Calculated properties

LC-ωPBE-D3(BJ)/SMD//B3LYP-D4 with no outer waters and a literature proton hydration energy run on acid ionization [TaO(C₂H₄NO₂)₂(OH)(H₂O)](aq) ⇌ H⁺(aq) + [TaO(C₂H₄NO₂)₂(OH)₂]⁻(aq), ligand, in any protonation state: glycinate (remark: the same calculation in ωB97M-V/SMD missed its lab check; the method's mean absolute error on like measurements is 4.1 log units) finished: dissociation constant (pKa, 25 °C) = 9.6
DLPNO-CCSD(T)/CBS//B3LYP-D4 plus ωB97M-V/SMD solvation with no outer waters and a literature proton hydration energy run on the aqueous equilibrium C4H5O5⁻ ⇌ C4H4O5²⁻ + H⁺, ligand, in any protonation state: L-malate (remark: the same calculation in ωB97M-V/SMD missed its lab check; the method's mean absolute error on like measurements is 3.2 log units) finished: dissociation constant (pKa, 25 °C) = 9.0
ωB97M-V/SMD//B3LYP-D4 with 12 explicit outer waters run on Ba(C₆H₄O₂)(H₂O)₆(aq) + H₂O = Ba(C₆H₄O₂)(OH)(H₂O)₆⁻ + H⁺, ligand, in any protonation state: catecholate (remark: this method missed its lab check; the method's mean absolute error on like measurements is 1.6 log units) finished: dissociation constant (pKa, 25 °C) = 14.8, standard Gibbs energy of reaction (ΔrG°) at 25 °C = 84.5 kJ/mol
r²SCAN-D4/SMD//B3LYP-D4 with 12 explicit outer waters run on dissociation of [Hg(HSO₄)(H₂O)₅]⁺ into [Hg(SO₄)(H₂O)₅] and H⁺ in aqueous solution, ligand, in any protonation state: sulfate (remark: the same calculation in ωB97M-V/SMD missed its lab check; the method's mean absolute error on like measurements is 2.6 log units) finished: dissociation constant (pKa, 25 °C) = -1.1